In experiments on CaIn2S4 (Fd-3m), the optical gap is 2.03 eV (powder, direct, hydrothermal microspheres, UV-Vis DRS Tauc plot). With r2SCAN+D3(BJ), we obtain for CaIn2S4 (R3m) a calculated smallest direct gap of 1.360 eV.

Calculations on BeCd3SeTe3 (Amm2) with HSE06 yield a calculated band gap of 1.75 eV.

With rVV10, we obtain for C6Cl4S6Fe2 (C2/m) (at 2 GPa) a calculated smallest direct gap of 1.580 eV.

With r2SCAN-L, we obtain for Ta2Cr3Ni (R-3m) a calculated band gap of 0.00 eV.